Simulation summary

| formula | symmetry | system | functional | remark | result |
|---|---|---|---|---|---|
| Zr3Ti3Sn2 | Pm | - | LAK | - | density of states within about 0.4 eV of the Fermi level 0.883 states/eV per atom |
| trigonal manganese ditelluride | P-3m1 | Fe atom occupying a Mn lattice site, 1-in-9 replacement | rVV10 | - | density of states within about 0.4 eV of the Fermi level 0.704 states/eV per atom; spin polarisation near the Fermi level -14.02 %; net spin moment of the cell 24.77 μB; largest spin moment on one atom 3.246 μB |
| Ca2Ir4ZnSi3 | P-4m2 | - | PBEsol | - | density of states within about 0.4 eV of the Fermi level 0.352 states/eV per atom |
| hexagonal LaAg3Zn2 | P63/mmc | - | r2SCAN-L | - | density of states within about 0.4 eV of the Fermi level 0.496 states/eV per atom |
| tetragonal Ag5Cu4 | I4mm | - | LDA | - | density of states within about 0.4 eV of the Fermi level 0.284 states/eV per atom |
| Mg4Ag4Zn7Ga | C2 | far pair | mBEEF | - | density of states within about 0.4 eV of the Fermi level 0.282 states/eV per atom |
| Sc8AgAu3Hg2Al2 | Cm | - | HSE12 | - | density of states within about 0.4 eV of the Fermi level 0.454 states/eV per atom |
| CuBi | - | Sb atom occupying a Bi lattice site (11-fold site) in a sheet, 1-in-16 replacement | r2SCAN+SOC | doubtful | density of states within about 0.4 eV of the Fermi level 0.280 states/eV per atom |
| tetragonal Zr2TiSi2 | P4/mbm | vanadium atom occupying a Ti lattice site, 1-in-6 replacement | LDA | - | density of states within about 0.4 eV of the Fermi level 0.837 states/eV per atom |
| Ca3Pt7Al2 | C2/m | neutral Ca vacancy (16-fold site), 36-atom cell | AM05 | doubtful: a label or description may not fit the structure that was computed | density of states within about 0.4 eV of the Fermi level 0.452 states/eV per atom |
| rhombohedral TaRe3S4Te4 | R3m | As atom occupying a Te lattice site (next to 3 Re), 1-in-16 replacement | HSE06 | - | density of states within about 0.4 eV of the Fermi level 0.273 states/eV per atom |
| rhombohedral W5Mo3 | R32 | neutral N in an interstitial position, 32-atom supercell | r2SCAN+SOC | - | density of states within about 0.4 eV of the Fermi level 0.503 states/eV per atom |
| tetragonal TaW2Mo3 | P4/mmm | - | HSE06 | - | density of states within about 0.4 eV of the Fermi level 0.390 states/eV per atom |
| tetragonal CoPd2Ni9 | P4/mmm | neutral antisite Pd on the Ni sublattice (site 2 of 4), 48-atom supercell | r2SCAN | - | density of states within about 0.4 eV of the Fermi level 1.100 states/eV per atom; spin polarisation near the Fermi level -73.97 %; net spin moment of the cell 38.63 μB; largest spin moment on one atom 2.109 μB |
| Ca4Au3Sb | I4/mmm | neutral Au vacancy (14-fold site), 32-atom cell | rev-vdW-DF2 | doubtful | density of states within about 0.4 eV of the Fermi level 0.478 states/eV per atom |
| Mg4GaPb | P4/mmm | - | r2SCAN | - | density of states within about 0.4 eV of the Fermi level 0.327 states/eV per atom; shear modulus (Hill average) 27.62 GPa; Young's modulus (Hill average) 68.48 GPa; elastic constant C11 81.41 GPa; elastic constant C12 20.61 GPa; elastic constant C13 28.16 GPa |
| Sr2AuIn6 | P-3m1 | Sn substituting for In, 1 in 36 | v2-sregTM | - | density of states within about 0.4 eV of the Fermi level 0.501 states/eV per atom |
| Fe3Co2Pt7Ni2 | P4/mmm | - | r2SCAN | - | density of states within about 0.4 eV of the Fermi level 0.822 states/eV per atom; spin polarisation near the Fermi level -60.92 %; shear modulus (Hill average) 95.74 GPa; Young's modulus (Hill average) 251.4 GPa; elastic constant C11 407.4 GPa; elastic constant C12 102.5 GPa |
| Hf2MnCo3 | R-3m | neutral Hf vacancy, 24-atom cell | r2SCAN | - | density of states within about 0.4 eV of the Fermi level 0.779 states/eV per atom; spin polarisation near the Fermi level -31.26 %; net spin moment of the cell 23.79 μB; largest spin moment on one atom 3.183 μB |
| tetragonal IrNi2 | I4/mmm | Pt atom occupying an Ir lattice site, with 20% platinum | HISS | doubtful: the cell isn't fully relaxed | density of states within about 0.4 eV of the Fermi level 0.356 states/eV per atom; spin polarisation near the Fermi level -33.99 %; net spin moment of the cell 14.45 μB; largest spin moment on one atom 1.108 μB |
| orthorhombic MoPt3 | Pmmm | - | MN15-L | - | density of states within about 0.4 eV of the Fermi level 0.748 states/eV per atom |
| orthorhombic CaAuIn | Pnma | - | LDA (VWN) | - | density of states within about 0.4 eV of the Fermi level 0.469 states/eV per atom |
| trigonal discandium carbide | P-3m1 | - | BEEF-vdW | - | density of states within about 0.4 eV of the Fermi level 0.847 states/eV per atom |
| hexagonal LaGaAl | P63/mmc | Si atom occupying an Al lattice site, 1-in-8 replacement | PBEsol | - | density of states within about 0.4 eV of the Fermi level 0.626 states/eV per atom |
| orthorhombic Au3Sb2 | Ibam | As atom occupying a Sb lattice site, 1-in-12 replacement | LDA | - | density of states within about 0.4 eV of the Fermi level 0.425 states/eV per atom |
| L12 Pt3Ag | Pm-3m | - | HSE06 | - | density of states within about 0.4 eV of the Fermi level 0.578 states/eV per atom |
| tetragonal LaRhGa | P4/nmm | neutral H in an interstitial position, 24-atom supercell | HSE06 | - | density of states within about 0.4 eV of the Fermi level 0.532 states/eV per atom |
| monoclinic Zr7TaC4N4 | Pm | Hf atom occupying a Zr lattice site (site 5 of 7), with 14.3% hafnium | PBEsol | - | density of states within about 0.4 eV of the Fermi level 0.317 states/eV per atom |
| MoAs2 | C2/m | - | LDA | - | density of states within about 0.4 eV of the Fermi level 0.413 states/eV per atom |
| trigonal Hf3Zr3PdSb2 | P31m | neutral antisite Pd on the Sb sublattice, 27-atom supercell | r2SCAN | - | density of states within about 0.4 eV of the Fermi level 0.828 states/eV per atom |
| B2 ruthenium monoaluminide | Pm-3m | Mn atom occupying an Al lattice site, 1-in-16 replacement | PBEsol | - | density of states within about 0.4 eV of the Fermi level 0.762 states/eV per atom; spin polarisation near the Fermi level 4.47 %; largest spin moment on one atom 2.466 μB |
| Sc2Pd2Ga | Immm | - | SOGGA | - | density of states within about 0.4 eV of the Fermi level 0.706 states/eV per atom |